Simulation summary

* Pt5CuP in P4/mmm, +1.5% biaxial strain in the (001) plane, other dimensions held: PET-MAD-S 1.6 (machine-learned potential) strain energy 9.426 meV atom⁻¹, average in-plane stress (σxx + σyy)/2 (tensile > 0) 6.551 GPa
* Hg2Mg3SSe4 in R3m, +1.6% [0001] uniaxial strain: DFT-r2SCAN strain energy 1.320 meV atom⁻¹, uniaxial stress (+ tensile, − compressive) 1.022 GPa
* O4PtSn in Cmmm, +1.5% biaxial strain in (100), no Poisson relaxation: DFT-PBEsol strain energy 8.849 meV atom⁻¹, average in-plane stress (σxx + σyy)/2 (tensile > 0) 7.977 GPa
* AlIn6Sb7 in R3m, -0.75% [1-100] uniaxial strain: SevenNet-0 (machine-learned potential) strain energy 0.224 meV atom⁻¹, uniaxial stress (+ tensile, − compressive) -0.270 GPa
* Co2CuSn2 in Pmma, +0.8% isotropic strain within the (100) plane: PET-OMat-S (machine-learned potential) strain energy 1.500 meV atom⁻¹, average in-plane stress (σxx + σyy)/2 (tensile > 0) 1.909 GPa
* CoGeMnRh in F-43m, +2% axial strain along [111] at fixed cross-section: PET-OMat-S (machine-learned potential) strain energy 4.544 meV atom⁻¹, uniaxial stress (+ tensile, − compressive) 5.423 GPa
* Ag2MgSiTe4 in I-42m, -1% [110] uniaxial strain: PET-OMAD-S (machine-learned potential) strain energy 0.415 meV atom⁻¹, uniaxial stress (+ tensile, − compressive) -0.386 GPa
* Ba3In2O6 in I4/mmm, -2.4% isotropic strain within the (001) plane: PET-OMat-S (machine-learned potential) strain energy 12.97 meV atom⁻¹, average in-plane stress (σxx + σyy)/2 (tensile > 0) -4.950 GPa
* SSe7TiZr3 in P3m1, +3.6% biaxial strain in (0001), no Poisson relaxation: r²SCAN+D3(BJ) (remark: doubtful: two programs disagree under rVV10) strain energy 26.83 meV atom⁻¹
* BrEu2P in R-3m, +1% [11-20] uniaxial strain: SevenNet-0 (machine-learned potential) strain energy 0.427 meV atom⁻¹, uniaxial stress (+ tensile, − compressive) 0.465 GPa
* AlIn4P4Sb in R3m, +0.5% [0001] uniaxial strain: mBEEF strain energy 0.160 meV atom⁻¹, uniaxial stress (+ tensile, − compressive) 0.549 GPa
* ordered Si0.25Ge0.75 in P3m1, +3% isotropic strain within the (0001) plane: GFN1-xTB (tight binding) strain energy 18.59 meV atom⁻¹, average in-plane stress (σxx + σyy)/2 (tensile > 0) 3.922 GPa
* Mo4Si3W in I4/mcm, shear strain of +2.25% between the [100] and [001] directions: PET-OMat-S (machine-learned potential) strain energy 2.252 meV atom⁻¹, σ_shear 2.217 GPa
* C12H10Cl2HgN2O4 in P-1, -4.5% biaxial strain in the (001) plane, other dimensions held: rVV10 strain energy 6.969 meV atom⁻¹, average in-plane stress (σxx + σyy)/2 (tensile > 0) -2.588 GPa
* chalcopyrite AgAlS2 in I-42d, +2% biaxial strain in the (100) plane: PBEsol+D3 strain energy 3.366 meV atom⁻¹, average in-plane stress (σxx + σyy)/2 (tensile > 0) 1.225 GPa
* TlInB2O6 in R-3, -1% biaxial strain in the (11-20) plane: PET-OMAD-S (machine-learned potential) strain energy 1.496 meV atom⁻¹, average in-plane stress (σxx + σyy)/2 (tensile > 0) -2.181 GPa
* Br4CuIn in C2/m, +2.4% biaxial strain in (100), no Poisson relaxation: PET-MAD-S 1.6+D3(BJ) (machine-learned potential) strain energy 6.881 meV atom⁻¹, average in-plane stress (σxx + σyy)/2 (tensile > 0) 1.657 GPa
* In3O7V in R3m, +2% isotropic strain within the (0001) plane: DFT-PBEsol strain energy 2.529 meV atom⁻¹, average in-plane stress (σxx + σyy)/2 (tensile > 0) 1.530 GPa
* Ba2Zn7Cd in P-4m2, +2% uniaxial strain along [110], other dimensions held: SevenNet-0 (machine-learned potential) strain energy 1.114 meV atom⁻¹, uniaxial stress (+ tensile, − compressive) 0.746 GPa
* MgSe4TeZn4 in Imm2, -2.4% isotropic strain within the (001) plane: PET-MAD-S 1.6+D3(BJ) (machine-learned potential) strain energy 6.370 meV atom⁻¹, average in-plane stress (σxx + σyy)/2 (tensile > 0) -1.827 GPa
* PtO2 in Pa-3, -1.2% biaxial strain in the (111) plane: MACE-MPA-0 (machine-learned potential) strain energy 3.740 meV atom⁻¹, average in-plane stress (σxx + σyy)/2 (tensile > 0) -4.894 GPa
* In5Ni in I4/mcm, +1.5% isotropic strain within the (001) plane: PET-OMat-S (machine-learned potential) strain energy 1.826 meV atom⁻¹, average in-plane stress (σxx + σyy)/2 (tensile > 0) 0.834 GPa
* Te2PtS6 in C2/m, -0.75% uniaxial strain along [010]: r²SCAN+D3(BJ) strain energy 0.468 meV atom⁻¹, uniaxial stress (+ tensile, − compressive) -0.820 GPa
* MnPt3 in P4/mmm, +0.8% isotropic strain within the (001) plane: DFT-PBEsol (remark: doubtful) strain energy 1.791 meV atom⁻¹
* Al2Ru in I4/mmm, -0.5% [001] uniaxial strain: revTPSS strain energy 0.238 meV atom⁻¹, uniaxial stress (+ tensile, − compressive) -1.107 GPa
* scheelite-type BaO4W in I41/a, shear strain of +2.25% between the [001] and [110] directions: DFT-r2SCAN strain energy 0.783 meV atom⁻¹, σ_shear 0.639 GPa
* C4GeSi4Sn in Cm, -3.6% isotropic strain within the (010) plane: PET-OMAD-S (machine-learned potential) strain energy 40.57 meV atom⁻¹, average in-plane stress (σxx + σyy)/2 (tensile > 0) -14.43 GPa
* Ba2GaSe in Cmcm, shear strain of +1.5% between the [100] and [001] directions: PET-MAD-S 1.6 (machine-learned potential) strain energy 0.797 meV atom⁻¹, σ_shear 0.440 GPa
* Mg4O8SiSn in P3m1, -2% [1-100] uniaxial strain: rigid-ion Morse (force field) (remark: doubtful: this method may have relaxed the cell to another structure than the given one) strain energy -40.75 meV atom⁻¹, uniaxial stress (+ tensile, − compressive) 2.185 GPa
* Ni4AgPdSn8 in C2/m, -3% biaxial strain in the (001) plane: MACE-MPA-0 (machine-learned potential) strain energy 13.55 meV atom⁻¹, average in-plane stress (σxx + σyy)/2 (tensile > 0) -3.530 GPa
* ordered HgSe0.2Te0.8 in I-4m2, shear strain of +3.6% between the [001] and [110] directions: DFT (LDA) strain energy 2.733 meV atom⁻¹, σ_shear 0.750 GPa
* In3Ru in P42/mnm, +1% isotropic strain within the (110) plane: DFT-r2SCAN strain energy 2.357 meV atom⁻¹, average in-plane stress (σxx + σyy)/2 (tensile > 0) 1.710 GPa